Calculated properties

orthorhombic Ge4Pd4Y3 (Immm)
functional: r2SCAN
plasma energy: 4.02 eV
root-mean-square Fermi velocity: 4.74 ×10⁵ m/s
figure of merit ρ_0λ: 15.2 ×10⁻¹⁶ Ω m²
lowest plasma frequency ω_p: 3.77 eV
maximum Drude plasma frequency: 4.36 eV
resistivity–mean free path product along the best axis: 12.1 ×10⁻¹⁶ Ω m²